Calculated properties

HfSe3 [P21/m] was studied in r2SCAN+rVV10, where its effective mass of electrons equals 0.39 m_e.